Calculated properties

HSE06-D3(BJ)//r2SCAN+rVV10 with a ωB97M-V cluster correction gives the reaction O-H* + Ti(OEt)4 → O-Ti(OEt)3* + EtOH (first ligand exchange) on low-cristobalite SiO₂(101) carrying 4.9 single (Q³) SiOH groups per 100 Å² (calculated in a cell of 1.63 square nanometers) (remark: not checked against measurements) a reactant E_ad (negative for exothermic adsorption) of -1.50 eV, a reaction energy after byproduct desorption, relative to the separated reactants of -1.09 eV, a reaction energy ΔE_r before product desorption, referenced to the separated reactants of -1.80 eV and a volatile by-product desorption energy of 0.72 eV.